First-principles data

Al2SiTe [I-42d], self-trapped hole by r²SCAN+rVV10 (remark: no self-trapped carrier was found) => polaron binding energy 0.00 eV
Sr3CaHf4O12 [Pm], Fe on Hf's site, site 2c at 0.49 0.25 0.97 by hybrid DFT (HSE06) => ε(2+/+) − E_v 0.23 eV, E_c − ε(2+/+) 5.68 eV, ε(+/0) − E_v 1.08 eV, E_c − ε(+/0) 4.82 eV, ε(0/−) − E_v 1.15 eV, E_c − ε(0/−) 4.75 eV
MgTaN2 [I41/amd] by DFT (r2SCAN) => volume 10 A^3/atom
Sc5Ge2Te2(110) surface [Cmce], terminated by Sc over Ge by DFT (r2SCAN) => workfunction 3.0 eV
Ca5Si2N6 [C2/m], interstitial calcium (Ca_i), in the growth that favours it most by r²SCAN with HSE06 band edges (remark: further charges may be stable) => E_form at the VBM (q = +2) -2.27 eV
chalcopyrite cadmium silicon phosphide, cobalt-for-cadmium substitution (Co_Cd) by r²SCAN with HSE06 band edges => N_unpaired (q = 0) 3, N_unpaired (q = -1) 2
GdMoO4Cl(001) surface [C2/m], terminated by Cl over Gd, 2 O, O and Mo by DFT (r2SCAN) => change in distance of the outermost Cl atoms from the slab midplane on relaxation -0.63 Å
PdTiSe4 [P2/m] by r²SCAN+rVV10 => Pd–Se nearest-neighbor distance 2.52 Å, Ti–Se nearest-neighbor distance 2.54 Å
platinum pernitride [Pa-3], hydrogen interstitial defect (H_i), in the growth that favours it most by r²SCAN with HSE06 band edges => midgap formation energy 3.32 eV
CuAu-I ordered InGaAs2 [P-4m2], Si on Ga's site next to interstitial H, an ordered alloy by hybrid DFT (HSE06) => binding energy of the complex for Si_Ga (q = +1) + H_i (q = +1) + 2 e⁻ ⇌ (Si_Ga–H_i) (q = 0) (positive if bound) 0.50 eV
SrPd2Al5(100) surface [Immm], terminated by SrPd2Al5 over SrPd2Al5 by DFT (r2SCAN) => workfunction 4.0 eV
GeAsSe [Pnna], antimony-for-selenium substitution (Sb_Se) by hybrid DFT (HSE06) => ε(+/0) − E_v 0.73 eV, E_c − ε(+/0) 1.58 eV, ε(0/−) − E_v 1.44 eV, E_c − ε(0/−) 0.86 eV